ordered AlAs0.5Sb0.5 in P3m1, trigonal, Ge_{Sb}, site fraction 1/9; PBE; substitution energy E_sub 0.6 eV
Ba2BrClF2 in P4mm, tetragonal, Se_{Cl}, site fraction 1/4; PBE+D3(BJ) (remark: doubtful: it includes the strain energy of another functional's geometry); substitution energy E_sub 3.4 eV
barium antimonate in P-31m, trigonal, Sr_{Ba}, site fraction 1/6; r2SCAN; substitution energy E_sub 0.1 eV
SnSi3 in P-4m2, Bi substituting for Sn, 1 in 8; rev-vdW-DF2 (remark: doubtful: it includes the strain energy of another functional's geometry); substitution energy E_sub 1.1 eV
HfTa2Nb2C5 in Cm, N substituting for C (next to 3 Nb and 3 Ta), 1 in 15; r2SCAN; substitution energy E_sub -1.0 eV
TaMoS2Se2 in P3m1, Sb substituting for Ta, 1 in 4; PBE+D3(BJ); substitution energy E_sub 4.2 eV
Al4As5Ga4P3 in Pm, monoclinic, Si_{Ga} (site 4 of 4), site fraction 1/8; PBE (remark: doubtful: it includes the strain energy of another functional's geometry); substitution energy E_sub 1.3 eV
YScInN3 in Imm2, Ge substituting for In, 1 in 5; LDA (remark: doubtful: it includes the strain energy of another functional's geometry); substitution energy E_sub 1.0 eV
SbSe4V in P-6m2, hexagonal, Sn_{V}, at a (0001) biaxial strain of +2% (ordered structure's axes), site fraction 1/4; PET-OMat-S (machine-learned potential) (remark: doubtful: it includes the strain energy of another functional's geometry); substitution energy E_sub 2.0 eV
Mg2SnCdSe4 in P4/mmm, In substituting for Cd, 1 in 4; LDA (remark: doubtful: it includes the strain energy of another functional's geometry); substitution energy E_sub 0.1 eV
ordered Mg0.5Zn0.5O in P4/mmm, tetragonal, Li_{Zn}, 1-in-8 doping, with -1.5% equibiaxial strain parallel to (001); PET-OMat-S+D3(BJ) (machine-learned potential); substitution energy E_sub -0.8 eV
lithium osmate in R-3c, rhombohedral, Bi_{Os}, site fraction 1/8; PBE (remark: doubtful); substitution energy E_sub 0.8 eV
In7Te10 in R32, rhombohedral, I_{Te} (site 2 of 5), site fraction 1/20; r2SCAN; substitution energy E_sub 0.3 eV
B1 silver chloride, Pb_{Ag}, site fraction 1/16; PBEsol (remark: doubtful: it includes the strain energy of another functional's geometry); substitution energy E_sub 0.0 eV
ordered PbTe0.5S0.5 in R-3m, rhombohedral, C_{S}, -1.5% biaxial strain in the (0001) plane (cubic {111}), 1 in 7 substituted; PBE; substitution energy E_sub 5.4 eV
ScRh3B in R-3m, C substituting for B, 1 in 7; PET-OMAD-S (machine-learned potential); substitution energy E_sub 0.9 eV
AlCTaTi in P-3m1, trigonal, In_{Al}, site fraction 1/8; optB88-vdW (remark: doubtful: it includes the strain energy of another functional's geometry); substitution energy E_sub 0.6 eV
AlAs3Ga2 in P63mc, hexagonal, In_{Ga} (site 2 of 2), site fraction 1/12; PBEsol; substitution energy E_sub 0.3 eV
WSiC2 in P63mc, Ga substituting for Si, 1 in 8; PBE; substitution energy E_sub 1.1 eV
PtCuAl3 in P-3m1, Pb substituting for Al (next to 6 Al, 1 Cu and 4 Pt), 1 in 18; PBEsol (remark: doubtful: it includes the strain energy of another functional's geometry); substitution energy E_sub 2.6 eV
stannite Cu2CdSnSe4 in I-42m, Sb substituting for Sn, 1 in 4; r2SCAN; substitution energy E_sub 1.2 eV
Ge3Si5 in P3m1, Al substituting for Ge (site 3 of 3), 1 in 12; PBEsol; substitution energy E_sub 0.6 eV
1T-platinum diselenide, S_{Se}, site fraction 1/18; PET-OMAD-S (machine-learned potential) (remark: doubtful: it includes the strain energy of another functional's geometry); substitution energy E_sub 0.0 eV
B1 rubidium fluoride, potassium on the rubidium site, site fraction 1/16; SevenNet-l3i5 (machine-learned potential); substitution energy E_sub -0.1 eV
Na3S3SbSe in R3m, rhombohedral, Ti_{Sb}, site fraction 1/4; r2SCAN; substitution energy E_sub -2.3 eV
PtS4Te4Zr3 in Pm, monoclinic, Cl_{S} (site 1 of 4), site fraction 1/8; rVV10; substitution energy E_sub -0.5 eV
HfSi4TiZr2 in Pm, monoclinic, W_{Zr} (site 1 of 2), site fraction 1/8; PET-MAD-S 1.6 (machine-learned potential); substitution energy E_sub 2.1 eV
InGa2Al3P6 in Pm, Si substituting for Ga (site 2 of 2), 1 in 4; PBE+D3(BJ) (remark: doubtful: it includes the strain energy of another functional's geometry); substitution energy E_sub 1.3 eV
PdAs2 in C2/c, Pt substituting for Pd, 1 in 18; PBE (remark: doubtful: it includes the strain energy of another functional's geometry); substitution energy E_sub -0.2 eV
Al4CuPt in R-3m, rhombohedral, Cd_{Al} (4-fold site), site fraction 1/16; LDA; substitution energy E_sub 1.2 eV
Cd2SSe in P3m1, Sb substituting for Se (site 1 of 3), 1 in 9; PBEsol; substitution energy E_sub 2.2 eV
LuGaAl2O6 in R3, Si substituting for Ga, 1 in 4; SevenNet-l3i5 (machine-learned potential); substitution energy E_sub 0.1 eV